First-principles data

ZrHf5O3 (No. 157) | DFT-r2SCAN | formation energy -1.87 eV/atom
CsRhS2 (R-3m) | DFT-PBEsol | formation energy -0.79 eV/atom
NiRuY2 (No. 123) | r²SCAN+rVV10 | formation energy -0.36 eV/atom
Cd5Sn3Se8 (R-3m) | r²SCAN+SOC (remark: doubtful: it includes the strain energy of another functional's geometry) | formation energy -0.55 eV/atom
Li3PdIr2 (No. 65) | DFT-HSE06 | formation energy 0.00 eV/atom
SrBaSbI (No. 160) | r²SCAN+SOC | formation energy -1.68 eV/atom
Sc2SiGeO7 (Cm) | DFT-PBEsol | formation energy -2.92 eV/atom
AgLaAlCa (No. 99) | DFT-r2SCAN | formation energy -0.29 eV/atom